Simulation summary

a-InGaZnO$_{4}$ at a low density of 5.53 g/cm³, O atom (bonded to 3 In and 1 Zn at 2.02 to 2.19 Å), defect-free quenched configuration #2
functional: HSE06 on r2SCAN geometries
remark: such values missed their lab check; a learned potential made the glass
quadrupole coupling C_Q of ¹⁷O: -2.40 MHz